First-principles data

[DFT (LDA)] GaBN2 [#187] (remark: without LO-TO splitting): highest-frequency Γ mode without LO–TO splitting = 1079 1/cm
[HSE06@PBE] HfSn2SiO8 [#5]: calculated bandgap = 4.89 eV
[rVV10] TaWSe4 [P-6m2]: frequency of the lowest Γ-point optical mode (negative values denote imaginary frequencies) = 18.67 1/cm
[DFT-PBEsol] Ni4SiGe3 [#6]: density of states N(E) averaged over approximately EF ± 0.2 eV = 0.319 states/eV per atom
[DFT-PBEsol] Sn2In2Cu [#15], -3% uniaxial strain parallel to [010] (remark: doubtful): stress along the uniaxial loading direction (positive for tension) = -1.110 GPa
[PET-OMat-S (machine-learned potential)] Cu4PtEr [#216]: formation energy per atom = -0.42 eV per atom
[DFT-r2SCAN] Ga2MnTa [#65] (remark: doubtful: it includes the strain energy of another functional's geometry): formation energy per atom = -0.18 eV per atom
[DFT-PBEsol] Mn4P [Pm-3m] (remark: not the ground state): magnetic moment = 2.53 μB per atom
[DFT-PBE] Zr2Sr2O3Se3 [#47], at the lattice parameters of Sr2Zr2O3S3: calculated minimum direct band gap = 0.342 eV
[MACE-MPA-0 (machine-learned potential)] Si3GeSn2 [I-4m2]: atomic volume = 25.5 Å³ per atom
[DFT (LDA)] L12 InAg3 (remark: doubtful): density of states N(E) averaged over approximately EF ± 0.2 eV = 0.298 states/eV per atom
[PET-OMat-S (machine-learned potential)] Co3Ru2Si10 [#139]: B0 = 165 GPa